compound  symmetry  case  method  substitution energy [eV]
Zn₅CdS₄Te₂  P3m1  substitutional selenium on the tellurium site (SeTe) (site 1 of 2), 1 in 8  GGA-PBEsol  -0.76
GeGa₂O₄  Ama2  substitutional nitrogen on the oxygen site (NO) (site 1 of 3), 1 in 24  SevenNet-0 (machine-learned potential)  3.45